[r²SCAN+rVV10] Bi2ThB2O8 [R-3m]: formation energy = -2.46 eV/atom
[r2SCAN meta-GGA] Sr2AgCd [Fm-3m]: V/N = 31.3 Å^3/atom